Calculated properties

A Pb substitutional on Na (Pb_Na) in As2Au3KNa2 [R-3m, rhombohedral] (1-in-8 replacement) was studied in DFT-LDA (remark: doubtful: it includes the strain energy of another functional's geometry), where its substitution energy equals 1.4 eV.